crystal  space group  case  functional  result
ReO3-type WO₃  -  biaxially strained by +1.5% in the (001) plane  PET-OMat-S (machine-learned potential)  lowest zone-centre optic mode frequency (negative when imaginary) -110.1 cm^-1
VN  P63/mmc  -1% biaxial strain in the (0001) plane  GFN1-xTB (tight binding)  lowest zone-centre optic mode frequency (negative when imaginary) 126.2 cm^-1
rhombohedral CsNbF₆  R3̄, No. 148  under uniaxial strain of -0.5% in the [0001] direction  PBEsol  lowest zone-centre optic mode frequency (negative when imaginary) 35.14 cm^-1; orientationally averaged electronic relative permittivity ε_r,∞ 2.232; n_avg (long-wavelength limit, mean over directions) 1.494; refractive index difference n_e − n_o 0.024
h-BN  -  -  LDA  lowest zone-centre optic mode frequency (negative when imaginary) 40.68 cm^-1